ωB97X-D3(BJ) gives gaseous AsCl2(hmds)⁻ (doublet, anion of: (bis(trimethylsilyl)amino)dichloroarsine) an As partial atomic charge (Hirshfeld) of 0.24 e, a Hirshfeld charge q(Cl) per atom of -0.41 e, a Hirshfeld charge of the N(SiMe₃)₂ ligand of -0.42 e, a Hirshfeld spin density on As of 0.75, a Hirshfeld spin population on each Cl atom of 0.05 and a Hirshfeld spin population on the bis(trimethylsilyl)amido ligand of 0.16.